transition-state theory on rev-vdW-DF2//r2SCAN+rVV10 gives the etch step (*Si)3SiBr + HBr(g) → (*Si)2SiBr2 + *SiH (HBr breaking the Si-Si back bond) on Si(111) with a monolayer of H (one on each outermost Si atom) (1.15 nm² cell) (remark: r2SCAN+rVV10 missed its lab check on barriers; a higher saddle may lie on the way; a lower path may exist; other bonds change too) a log10 reaction rate (s⁻¹ per free site, from gas, 1 Torr, 25 °C) of -25.0, a log10 reaction rate (s⁻¹ per free site, from gas, 1 Torr, 250 °C) of -13.2, a log10 reaction rate (s⁻¹ per free site, from gas, 1 Torr, 600 °C) of -6.8, a log10 of the rate constant in s⁻¹ for passage from the adsorbed state through the TS at 25 °C of -18.5 and a log10 of the rate constant in s⁻¹ for passage from the adsorbed state through the TS at 250 °C of -5.5.
transition-state theory on RPBE//r2SCAN+rVV10 predicts that the etch step (*O)2SiF(OH) + HCl(g) → (*O)SiClF(OH) + *OH (HCl breaking the Si-O back bond) on amorphous SiO$_2$ with a surface OH concentration of 4.1 × 10¹⁴ cm⁻² (at a site where one Si atom starts bonded to F at 1.59, O at 1.59, O at 1.61, O at 1.63 Å, 1.45 nm² cell) (remark: r2SCAN+rVV10 missed its lab check on barriers; one patch of a glass that a learned potential made; one site of one small amorphous model; the reference surface relaxed to a lower form; the surface is metastable, as it has a lower form) has a log10 of the rate per empty site in s⁻¹ for gas-phase reactant at 1 Torr crossing the barrier at 25 °C of -25.6, a log10 of the rate per empty site in s⁻¹ for gas-phase reactant at 1 Torr crossing the barrier at 250 °C of -13.7, a log10 of the rate per empty site in s⁻¹ for gas-phase reactant at 1 Torr crossing the barrier at 600 °C of -7.3 and a lg(k/s⁻¹) at 25 °C, reactant already adsorbed of -17.4.